Simulation summary

triclinic BaFeCr₂O₈ (P-1) by r²SCAN+U → elastic constant (C24) -9.4 GPa, elastic constant (C25) 2.2 GPa, elastic constant (C26) -0.2 GPa, elastic constant (C34) -3.1 GPa, elastic constant (C35) 1.4 GPa, elastic constant (C36) -1.1 GPa
monoclinic CaBiCuS₃ (P2₁/m) by r2SCAN → elastic constant (C11) 80.3 GPa, elastic constant (C12) 35.4 GPa, elastic constant (C13) 49.8 GPa, elastic constant (C22) 124 GPa, elastic constant (C23) 31.7 GPa, elastic constant (C33) 90.3 GPa